Calculated properties

compound	system	method	remark	log10 of the uptake rate on W(110) over that on Si3N4 (150 °C)	log10 of the uptake rate on W(110) over that on Si3N4 (250 °C)	log10 of the uptake rate on W(110) over that on Si3N4 (350 °C)
bare W(110) vs. amorphous Si3N4, NH2 and NH densities 4.3 and 4.3 nm⁻²	initial uptake of methoxo(methyl)bis(methylcyclopentadienyl)hafnium after the inhibitor butanal (100 Pa; a layer with a one-molecule gap in each cell wherever it stays), precursor at 10 Pa	transition-state theory on optB88-vdW//r2SCAN+rVV10 (no better than guessing on published processes)	r2SCAN+rVV10 missed its lab check on sticking probabilities; first steps on ideal surfaces, not a film's selectivity; one patch of a glass that a learned potential made; the slab has a lower form; this approach missed its lab check on selectivity; uptake on W(110) may be too high	-0.3	-0.1	0.1